First-principles data

| Crystal | Symmetry | Case | Theory | Largest shift of a host atom [Å] |
|---|---|---|---|---|
| TiSiC₂ | P3m1 | neutral Ti interstitial (Tiᵢ), 36-atom supercell | DFT (PBEsol) | 0.536 |